Q: What does r2SCAN meta-GGA give for Tl2ReCl6 (Fm-3m, cubic) (remark: not the ground state)?
A: The magnetic moment per atom is 0.3 μ_B/atom.

Q: What does DFT (PBEsol) give for the (1 0 0) surface plane of Mn2CrGeN (I4/mcm, tetragonal) (10.3 Å thick film) (remark: doubtful)?
A: The magnetic moment per atom is 0.8 μ_B/atom.

Task: estimate the DFT (PBEsol) result for the (1 0 0) surface plane of SmNi2B2C (I4/mmm, tetragonal) (5.4 Å thick film).
Answer: magnetic moment per atom 1.0 μ_B/atom

Q: What does r2SCAN+D3(BJ) give for a freestanding sheet of HfZrV2Se8 (C2/m, monoclinic) (1L)?
A: The magnetic moment per atom is 0.2 μ_B/atom.